Calculated properties

Calculations on ML α-In2Se3 (at -2% biaxial strain, uniform polarization reversal at fixed lattice, starting with the fourfold metal below and sixfold above, s is the path length over all atoms) with r2SCAN+rVV10 (remark: not checked against measurements) yield a height of the middle anion above the metals' mean at s = 2.94 Å of 0.01 Å, a height of the middle anion above the metals' mean at s = 3.38 Å of -0.08 Å, a height of the middle anion above the metals' mean at s = 3.79 Å of -0.18 Å, a height of the middle anion above the metals' mean at s = 4.25 Å of -0.28 Å, a height of the middle anion above the metals' mean at s = 4.66 Å of -0.34 Å and a height of the middle anion above the metals' mean at s = 5.07 Å of -0.38 Å.